r²SCAN+D3(BJ) predicts that orthorhombic AgHg2GaSe2S2 (#42) (remark: doubtful: it includes the strain energy of another functional's geometry) has a mixing energy relative to AgHg2GaSe4 and AgHg2GaS4 in the I-42m structure of 4.588 meV per atom.